Simulation summary

According to OFR2, Ti3C2Ge (P63/mmc) (+1.6% biaxial strain in the (0001) plane) has a calculated band gap of 0.00 eV. As measured, unstrained Ti3C2Ge (MAX phase, P63/mmc) has a band gap of 0 eV (a metal, no gap).